DFT results

Sb incorporated on the Ge sublattice in Y₅Ge₃ (#193) (site fraction 1/12) was studied in vdW-DF3-opt2, where its density of states within about 0.4 eV of the Fermi energy equals 0.657 states/eV per atom.

Y incorporated on the Ca sublattice in RuCaO₃ (#182) (site fraction 1/6) was studied in MS-PBEl (remark: doubtful: it includes the strain energy of another functional's geometry), where its substitutional energy equals -1.97 eV.